Calculated properties

GGA-PBEsol run on orthorhombic VB (vanadium monoboride) (Pnma) finished: formation energy = -0.9 eV per atom; vs observed: VB (Cmcm): formation enthalpy = -138.49 kJ/mol (298 K)
r2SCAN meta-GGA run on monoclinic Ba2S5O (C2) (remark: doubtful: it relaxed to a cell whose proportions differ from the given one's by over 8%) finished: volume per atom = 28 Å³/atom
GGA-PBEsol run on tetragonal CuNiZr4 (I422), point defect Hf_Zr, on 1 of 16 sublattice sites finished: substitutional energy = 0.0 eV
r2SCAN meta-GGA run on tetragonal Rh5TiSc2B2 (P4/mbm), point defect Se_B, on 1 of 8 sublattice sites finished: near-Fermi-level density of states (DOS, window half-width ≈ 0.4 eV) = 0.316 states/eV per atom
DD-PBE0 run on LaAuSTe (Pbcm), neutral Te interstitial, 32-atom cell finished: calculated maximum gap around the Fermi energy = 1.119 eV, calculated electronic gap between occupied and empty levels = 1.119 eV
HSE06 hybrid DFT run on orthorhombic Ag4CaP2 (Cmmm), point defect V_Ag⁰ (12-fold site), supercell of 35 atoms finished: near-Fermi-level density of states (DOS, window half-width ≈ 0.4 eV) = 0.193 states/eV per atom
HSE06 hybrid DFT run on NaCl-type cadmium(II) selenide, point defect Sr_Cd, on 1 of 16 sublattice sites (remark: doubtful: it includes the strain energy of another functional's geometry) finished: substitutional energy = -3.1 eV
r2SCAN meta-GGA run on trigonal CuRh3Ti2 (P-3m1), point defect V_Cu⁰, supercell of 36 atoms finished: near-Fermi-level density of states (DOS, window half-width ≈ 0.4 eV) = 0.391 states/eV per atom
vdW-DF3-opt2 run on rhombohedral Zr6NO (R32), point defect S_O, on 1 of 4 sublattice sites finished: near-Fermi-level density of states (DOS, window half-width ≈ 0.4 eV) = 0.750 states/eV per atom
MS2 run on orthorhombic MoCr7Ta4 (C2221), middle dopant–dopant configuration (remark: doubtful: it includes the strain energy of another functional's geometry) finished: defect–defect interaction energy (negative if attractive) = -0.054 eV
MACE-MPA-0 (machine-learned potential) run on tetragonal Ni2TbSi2 (I4/mmm) finished: formation energy = -0.9 eV per atom
r2SCAN meta-GGA run on orthorhombic MgZrO3 (magnesium zirconium trioxide) (Pnma) finished: formation energy = -3.3 eV per atom